1. Mg3Be4CO2N2 (space group R-3m): diffusion Monte Carlo on cohesion (with LDA's fixed nodes) cohesive energy E_coh from diffusion quantum Monte Carlo 4.98 eV atom⁻¹
2. rhombohedral arsenic triiodide (space group R-3): diffusion Monte Carlo on cohesion (with LDA's fixed nodes) cohesive energy E_coh from diffusion quantum Monte Carlo 1.87 eV atom⁻¹ [measured: cohesive energy = 1.76 eV per atom (heats of formation)]
3. CaScIO6 (space group P-31c): diffusion Monte Carlo on cohesion (with LDA's fixed nodes) cohesive energy E_coh from diffusion quantum Monte Carlo 4.66 eV atom⁻¹
4. antimony pentoxide (Sb2O5) (space group C2/c): diffusion Monte Carlo on cohesion (with LDA's fixed nodes) cohesive energy E_coh from diffusion quantum Monte Carlo 4.25 eV atom⁻¹ [measured: cohesive energy = 4.2 eV per atom]
5. wurtzite-derived beryllium silicon nitride: diffusion Monte Carlo on cohesion (with LDA's fixed nodes) cohesive energy E_coh from diffusion quantum Monte Carlo 5.90 eV atom⁻¹
6. NiAs-type barium oxide: diffusion Monte Carlo on cohesion (with LDA's fixed nodes) cohesive energy E_coh from diffusion quantum Monte Carlo 5.10 eV atom⁻¹ [measured: BaO (Fm-3m): cohesive energy = 233.3 kcal/mol (experimental atomization energy per formula unit)]
7. Sb(BF4)F4 (space group Cmcm): diffusion Monte Carlo on cohesion (with LDA's fixed nodes) cohesive energy E_coh from diffusion quantum Monte Carlo 4.18 eV atom⁻¹
8. beta-krypton difluoride: diffusion Monte Carlo on cohesion (with LDA's fixed nodes) cohesive energy E_coh from diffusion quantum Monte Carlo 0.450 eV atom⁻¹